At the PBEsol ΔSCF on r2SCAN geometries level, S on As's site next to interstitial H in zinc-blende GaAs in F-43m (charge 0, atom: As with 4 Ga at 2.42 to 2.46 Å, 2.9 Å from the defect) (remark: such values missed their lab check; one k-point can split like atoms by about 0.3 eV) shows an As 3d core-level binding energy shift from the defect-free crystal of -0.13 eV.